Q: What does LAK on r2SCAN geometries give for an O atom (neighbours Ga at 1.92 Å (which has 3 O), Zn at 1.99 Å (4 O), Zn at 2.13 Å (4 O), In at 2.25 Å (4 O); 2.93 Å from the defect) at an O vacancy holding one H (charge 0; as H on metal; the missing O was bonded to 2 In and 1 Ga; nearest metals Ga at 1.7 Å, In at 2.6 Å, Ga at 2.9 Å, Zn at 3.2 Å and Ga at 3.5 Å) in InGaZnO4 (amorphous, low density, 5.53 g/cm³) (remark: not checked against measurements; a learned potential made the glass; it may ionize in a larger cell; this form is never the stable one in HSE06)?
A: The isotropic ¹⁷O hyperfine coupling is -110 MHz, the principal ¹⁷O hyperfine value (smallest in size) is -100 MHz, the principal ¹⁷O hyperfine value (middle in size) is -100 MHz and the principal ¹⁷O hyperfine value (largest in size) is -131 MHz.

Q: What does HSE06 on r2SCAN geometries give for an O atom (neighbours Ga at 1.88 Å (which has 3 O), In at 2.15 Å (6 O), In at 2.16 Å (5 O); 2.87 Å from the defect) at an O vacancy (charge +1; the missing O was bonded to 1 In and 2 Ga; nearest metals Ga at 1.8 Å, In at 2.0 Å, Ga at 2.2 Å, Zn at 3.4 Å and In at 3.6 Å) in a-In–Ga–Zn–O with cation ratio In:Ga:Zn = 2:1:1 (remark: not checked against measurements; a learned potential made the glass; this form is never the stable one in HSE06)?
A: The isotropic ¹⁷O hyperfine coupling is -47.6 MHz, the principal ¹⁷O hyperfine value (smallest in size) is -39.5 MHz, the principal ¹⁷O hyperfine value (middle in size) is -40.0 MHz and the principal ¹⁷O hyperfine value (largest in size) is -63.2 MHz.

Task: estimate the r2SCAN result for an O atom (neighbours Ga at 1.84 Å (which has 4 O), Ga at 1.88 Å (4 O), Zn at 1.96 Å (5 O); H at 2.25 Å; 2.25 Å from the defect) at interstitial H (charge 0; as H on metal; nearest metals Zn at 1.6 Å, In at 2.2 Å, Ga at 2.5 Å, Ga at 3.1 Å and Ga at 3.2 Å) in a-In–Ga–Zn–O with cation ratio In:Ga:Zn = 1:3:2 (remark: a learned potential made the glass; the structure isn't a minimum in HSE06; this form is never the stable one in HSE06).
Answer: isotropic ¹⁷O hyperfine coupling -10.7 MHz, principal ¹⁷O hyperfine value (smallest in size) 10.1 MHz, principal ¹⁷O hyperfine value (middle in size) 10.6 MHz and principal ¹⁷O hyperfine value (largest in size) -52.8 MHz

Task: estimate the HSE06 on r2SCAN geometries result for an O atom (neighbours Zn at 1.87 Å (which has 3 O), Zn at 1.97 Å (4 O), In at 2.14 Å (6 O); 3.0 Å from the defect) at an O vacancy (charge +1; the missing O was bonded to 1 In, 1 Ga and 2 Zn; nearest metals Ga at 2.0 Å, Zn at 2.1 Å, Zn at 2.3 Å, In at 2.6 Å and Ga at 3.3 Å) in a-In–Ga–Zn–O with cation ratio In:Ga:Zn = 3:1:2 (remark: not checked against measurements; a learned potential made the glass; this form is never the stable one in HSE06).
Answer: isotropic ¹⁷O hyperfine coupling -12.6 MHz, principal ¹⁷O hyperfine value (smallest in size) -7.8 MHz, principal ¹⁷O hyperfine value (middle in size) -7.9 MHz and principal ¹⁷O hyperfine value (largest in size) -22.0 MHz